Within r2SCAN-D4//ωB97X-D3(BJ), the gas-phase reaction Al(CH3)3 + cyclo[OSiH2OSiH2OSiH2] → Al(OSiH2OSiH2OSiH2CH3)(CH3)2 (second reactant: a molecular model of a siloxane ring of three Si; surface modeled: silica) (remark: not checked against measurements; the new group bends back onto the metal, which a surface may not allow) is found to have a reaction enthalpy at 298 K of -126.4 kJ/mol.
the gas-phase reaction Mo(MeCp)(CO)2(NO) + NH3 → Mo(NH2)(CO)2(NO) + MeCpH was studied in r2SCAN-D4//PBE0-D3(BJ) (remark: not checked against measurements), where its reaction enthalpy at 298 K equals 193.4 kJ/mol.
Within ωB97M(2)//PBE0-D3(BJ), the gas-phase reaction cyclo[CH2CH2CH2CH2CH2CH2] → cyclo[CH2CH2CH2CH2CH2CH] + H is found to have a reaction enthalpy at 298 K of 415.9 kJ/mol.
Within r2SCAN-D4//ωB97X-D3(BJ), the oxidative addition Ru(CO)<sub>3</sub>(g) + HCl(g) → RuHCl(CO)<sub>3</sub>(g) (remark: the same calculation in ωB97M-V missed its lab check on transition metals' reaction enthalpies) is found to have a reaction enthalpy at 298 K of -206.9 kJ/mol.
the gas-phase reaction ReO3Me + HF → ReO3F + CH4 was studied in r2SCAN-D4//PBE0-D3(BJ) (remark: not checked against measurements), where its reaction enthalpy at 298 K equals -76.3 kJ/mol.
the gas-phase reaction Si(CH3)3(N(CH3)2) + SiF(OSiH3)3 → SiF(CH3)3 + Si(OSiH3)3(N(CH3)2) (second reactant: a molecular model of a fluoride; surface modeled: silica) was studied in ωB97M-V//ωB97X-D3(BJ) (remark: not checked against measurements), where its reaction enthalpy at 298 K equals -19.0 kJ/mol, its Gibbs energy of reaction at 100 °C and 1 bar equals -18.8 kJ/mol, its Gibbs energy of reaction at 200 °C and 1 bar equals -18.7 kJ/mol, its Gibbs energy of reaction at 300 °C and 1 bar equals -18.6 kJ/mol and its Gibbs energy of reaction at 400 °C and 1 bar equals -18.5 kJ/mol.
Within rev-vdW-DF2//PBE0-D3(BJ), the gas-phase reaction CH3CCCCH → CH2CCCCH + H is found to have a reaction enthalpy at 298 K of 347.0 kJ/mol.
Within ωB97M-V//ωB97X-D3(BJ), the homogeneous gas-phase protolytic reaction between RuOF<sub>4</sub> and HCl producing RuOClF<sub>3</sub> and HF (remark: this method missed its lab check on transition metals' reaction enthalpies) is found to have a reaction enthalpy at 298 K of -35.2 kJ/mol, a Gibbs energy of reaction at 100 °C and 1 bar of -38.5 kJ/mol, a Gibbs energy of reaction at 200 °C and 1 bar of -39.4 kJ/mol, a Gibbs energy of reaction at 300 °C and 1 bar of -40.3 kJ/mol and a Gibbs energy of reaction at 400 °C and 1 bar of -41.3 kJ/mol.
Within ωB97M-V//PBE0-D3(BJ), the gas-phase reaction Bi(vinyl)3 → BiH(vinyl)2 + C2H2 (remark: not checked against measurements) is found to have a reaction enthalpy at 298 K of 152.6 kJ/mol, a Gibbs energy of reaction at 298 K and 1 bar of 105 kJ/mol, a Gibbs energy of reaction at 500 K and 1 bar of 71 kJ/mol and a Gibbs energy of reaction at 700 K and 1 bar of 37 kJ/mol.
the gas-phase reaction CH3C(CH3)NC(CH3)O → CH3C(CH3)NH + CH2CO was studied in CCSD(T)//PBE0-D3(BJ) (remark: not checked against measurements), where its reaction enthalpy at 298 K equals 121.3 kJ/mol.
the gas-phase reaction Ga(nPr)3 → GaH(nPr)2 + propene was studied in r2SCAN-D4//PBE0-D3(BJ) (remark: not checked against measurements), where its reaction enthalpy at 298 K equals 105.4 kJ/mol.
the gas-phase reaction Te(OMe)2 + H2O → Te(OH)(OMe) + MeOH was studied in PBE0-D3(BJ) (remark: not checked against measurements), where its reaction enthalpy at 298 K equals 7.7 kJ/mol and its reaction entropy at 298 K and 1 bar equals 20 J/(mol K).
Within CCSD(T)//PBE0-D3(BJ), the gas-phase reaction CH3CH2NHCH3 → CH3NHCH2 + CH3 is found to have a reaction enthalpy at 298 K of 341.5 kJ/mol.
Within optB88-vdW//PBE0-D3(BJ), the gas-phase reaction AlH2(CH2CHCH2) → AlH(CH2CHCH2) + H (remark: not checked against measurements) is found to have a reaction enthalpy at 298 K of 332.3 kJ/mol.
the gas-phase reaction Al(MeCp)(CH3)2 → AlH(CH3)2 + cyclo[C(CH2)CHCHCHCH] was studied in r2SCAN+rVV10//PBE0-D3(BJ) (remark: the same calculation in ωB97M-V missed its lab check), where its reaction enthalpy at 298 K equals 204.3 kJ/mol.
Within CCSD(T)//PBE0-D3(BJ), the gas-phase reaction CrCp2 + H2O → CrCp(OH) + CpH (remark: not checked against measurements; a ground state's spin is unsure; the program warned about an electronic state) is found to have a reaction enthalpy at 298 K of 65.7 kJ/mol.
the gas-phase reaction Ru(dmpd)2 → Ru(CH3C(CH2)CHC(CH2)CH2) + CH3C(CH2)CH2C(CH2)CH3 (dmpd: 2,4-dimethylpentadienyl) was studied in r2SCAN+rVV10//PBE0-D3(BJ) (remark: not checked against measurements), where its reaction enthalpy at 298 K equals 425.4 kJ/mol.
Within PBE0-D3(BJ), the gas-phase reaction Ru(EtCp)2 + HF → Ru(EtCp)F + EtCpH (remark: not checked against measurements) is found to have a reaction enthalpy at 298 K of 250.5 kJ/mol and a reaction entropy at 298 K and 1 bar of 79 J/(mol K).
the gas-phase reaction MoOCl4 + H2O → MoOCl3(OH) + HCl was studied in ωB97M(2)//PBE0-D3(BJ) (remark: not checked against measurements), where its reaction enthalpy at 298 K equals 5.1 kJ/mol.
the gas-phase reaction Rh(MeCp)(chd) → Rh(chd) + MeCp (chd: 1,3-cyclohexadiene) was studied in optB88-vdW//PBE0-D3(BJ) (remark: not checked against measurements; a structure keeps a stray imaginary mode), where its reaction enthalpy at 298 K equals 423.1 kJ/mol.
the gas-phase abstraction Ru(chd)(CO)3 + CH3 → Ru(cyclo[CH2CHCHCHCHCH])(CO)3 + CH4 (chd: 1,3-cyclohexadiene) was studied in PBE0-D3(BJ)//ωB97X-D3(BJ) (remark: the same calculation in ωB97M-V missed its lab check on transition metals' reaction enthalpies), where its reaction enthalpy at 298 K equals -73.6 kJ/mol.
Within r2SCAN-D4//ωB97X-D3(BJ), the gas-phase reaction MoOF₄ + HCOOH → MoO(HCOO)F₃ + HF (remark: the same calculation in ωB97M-V missed its lab check on transition metals' reaction enthalpies) is found to have a reaction enthalpy at 298 K of 22.7 kJ/mol.
the gas-phase reaction cyclo[C(CH2CH3)(SiCl3)CHCHCHCH] → EtCp + SiCl3 was studied in ωB97M(2)//PBE0-D3(BJ) (remark: not checked against measurements), where its reaction enthalpy at 298 K equals 312.2 kJ/mol.
Within CCSD(T)//PBE0-D3(BJ), the gas-phase reaction cyclo[C(CH3)CH2CH2CHCHCH] → cyclo[C(CH3)CH2CHCHCHCH] + H is found to have a reaction enthalpy at 298 K of 316.9 kJ/mol.